formula	symmetry	method	remark	ΔH_f [eV per atom]	measured
BaCaTa2O6	P4/mmm	PBEsol	-	-2.93	-
IrVGe	P4̄2m, no. 111	GAM	-	0.08	-
Sn₈Co	P6̄2m, no. 189	PBEsol	-	-0.04	-
Ge₂BiSbTe₅	P1, no. 1	r²SCAN	-	-0.08	-
Ga2In2Te5Se	P1	PBEsol	-	-0.30	-
GdC2	C2/c	rMS-RPBEl	doubtful: it includes the strain energy of another functional's geometry	-0.23	GdC2 (I4/mmm): formation enthalpy = -25 kcal/mol (298 K)
In₄BPAs₄	Imm2, no. 44	PBEsol	-	-0.02	-
TaNbPtS6	Cm	r2SCAN+D3(BJ)	-	-0.93	-